Simulation summary

monoclinic InAlO3 (C2/m, No. 12) / LDA / calculated band gap E_g 2.3 eV
monoclinic CoAuTe4 (P21/c, No. 14) / PET-OMat-S (machine-learned potential) / mean atomic volume 24 A^3/atom